Computed values

We ran DFT (r2SCAN) on cubic AgCoCr$_{4}$Se$_{8}$ in F-43m and found that its stiffness coefficient c$_{11}$ is 101 GPa, its stiffness coefficient c$_{12}$ is 60.0 GPa and its stiffness coefficient c$_{44}$ is 24.3 GPa. When orthorhombic SrAgAl$_{3}$ in Cmcm is calculated with DFT (r2SCAN), the stiffness coefficient c$_{11}$ is 69.7 GPa, the stiffness coefficient c$_{12}$ is 70.4 GPa, the stiffness coefficient c$_{13}$ is 49.7 GPa, the stiffness coefficient c$_{22}$ is 83.6 GPa, the stiffness coefficient c$_{23}$ is 38.8 GPa and the stiffness coefficient c$_{33}$ is 102 GPa. We ran DFT (r2SCAN) on HfTiRh2 in P4/mmm and found that its stiffness coefficient c$_{11}$ is 301 GPa, its stiffness coefficient c$_{12}$ is 126 GPa, its stiffness coefficient c$_{13}$ is 159 GPa, its stiffness coefficient c$_{33}$ is 299 GPa, its stiffness coefficient c$_{44}$ is 40.0 GPa and its stiffness coefficient c$_{66}$ is 45.4 GPa. When tetragonal BaLaS$_{2}$F in P4/nmm is calculated with r²SCAN+rVV10, the stiffness coefficient c$_{11}$ is 103 GPa, the stiffness coefficient c$_{12}$ is 38.9 GPa, the stiffness coefficient c$_{13}$ is 38.8 GPa, the stiffness coefficient c$_{33}$ is 75.3 GPa, the stiffness coefficient c$_{44}$ is 7.2 GPa and the stiffness coefficient c$_{66}$ is 37.8 GPa. We ran r²SCAN+U on orthorhombic MgV$_{4}$O$_{10}$ in Amm2 and found that its stiffness coefficient c$_{11}$ is 166 GPa, its stiffness coefficient c$_{12}$ is 104 GPa, its stiffness coefficient c$_{13}$ is 30.8 GPa, its stiffness coefficient c$_{22}$ is 194 GPa, its stiffness coefficient c$_{23}$ is 41.2 GPa and its stiffness coefficient c$_{33}$ is 89.0 GPa. When Sc2NiAuC in P4/mmm is calculated with DFT (r2SCAN), the stiffness coefficient c$_{11}$ is 248 GPa, the stiffness coefficient c$_{12}$ is 52.3 GPa, the stiffness coefficient c$_{13}$ is 91.3 GPa, the stiffness coefficient c$_{33}$ is 309 GPa, the stiffness coefficient c$_{44}$ is 52.0 GPa and the stiffness coefficient c$_{66}$ is 49.7 GPa. When cubic La$_{4}$ON$_{3}$ in Pm-3m is calculated with DFT (r2SCAN), the stiffness coefficient c$_{11}$ is 238 GPa, the stiffness coefficient c$_{12}$ is 81.5 GPa and the stiffness coefficient c$_{44}$ is 68.0 GPa. When cubic VCrRuSi in F-43m is calculated with DFT (r2SCAN), the stiffness coefficient c$_{11}$ is 356 GPa, the stiffness coefficient c$_{12}$ is 172 GPa and the stiffness coefficient c$_{44}$ is 137 GPa. We ran r²SCAN+rVV10 on C14H14N4O6 in P-1 and found that its stiffness coefficient c$_{11}$ is 22.0 GPa, its stiffness coefficient c$_{12}$ is 14.3 GPa, its stiffness coefficient c$_{13}$ is 11.6 GPa, its stiffness coefficient c$_{22}$ is 21.9 GPa, its stiffness coefficient c$_{23}$ is 10.2 GPa and its stiffness coefficient c$_{33}$ is 20.8 GPa. When hexagonal potassium arsenide (K$_{3}$As) in P6$_{3}$/mmc is calculated with r²SCAN+rVV10, the stiffness coefficient c$_{11}$ is 29.6 GPa, the stiffness coefficient c$_{12}$ is 13.4 GPa, the stiffness coefficient c$_{13}$ is 4.8 GPa, the stiffness coefficient c$_{33}$ is 34.5 GPa and the stiffness coefficient c$_{44}$ is 5.5 GPa. We ran r²SCAN+rVV10 on rhombohedral Bi$_{3}$AsTe$_{6}$ in R3m and found that its stiffness coefficient c$_{11}$ is 74.5 GPa, its stiffness coefficient c$_{12}$ is 19.5 GPa, its stiffness coefficient c$_{13}$ is 18.8 GPa, its stiffness coefficient c$_{33}$ is 32.0 GPa, its stiffness coefficient c$_{44}$ is 20.3 GPa and its stiffness coefficient c$_{14}$ is 10.5 GPa. We ran r²SCAN+U on monoclinic Co$_{5}$SbO$_{8}$ in C2/c and found that its stiffness coefficient c$_{11}$ is 280 GPa, its stiffness coefficient c$_{12}$ is 124 GPa, its stiffness coefficient c$_{13}$ is 108 GPa, its stiffness coefficient c$_{22}$ is 251 GPa, its stiffness coefficient c$_{23}$ is 114 GPa and its stiffness coefficient c$_{33}$ is 264 GPa. When triclinic FeCr$_{2}$TiO$_{6}$ in P1 is calculated with r²SCAN+U, the stiffness coefficient c$_{24}$ is 6.0 GPa, the stiffness coefficient c$_{25}$ is -0.7 GPa, the stiffness coefficient c$_{26}$ is -0.5 GPa, the stiffness coefficient c$_{34}$ is -0.1 GPa, the stiffness coefficient c$_{35}$ is -0.8 GPa and the stiffness coefficient c$_{36}$ is -2.1 GPa. When W(PO4)F in C2/c is calculated with r²SCAN+U, the stiffness coefficient c$_{46}$ is 7.3 GPa. When Ca2PdCuSb2 in P-6m2 is calculated with DFT (r2SCAN), the stiffness coefficient c$_{11}$ is 133 GPa, the stiffness coefficient c$_{12}$ is 72.4 GPa, the stiffness coefficient c$_{13}$ is 26.7 GPa, the stiffness coefficient c$_{33}$ is 68.0 GPa and the stiffness coefficient c$_{44}$ is 25.1 GPa. When Sr4NF5 in Immm is calculated with DFT (r2SCAN), the stiffness coefficient c$_{11}$ is 124 GPa, the stiffness coefficient c$_{12}$ is 35.1 GPa, the stiffness coefficient c$_{13}$ is 38.1 GPa, the stiffness coefficient c$_{22}$ is 102 GPa, the stiffness coefficient c$_{23}$ is 35.3 GPa and the stiffness coefficient c$_{33}$ is 108 GPa.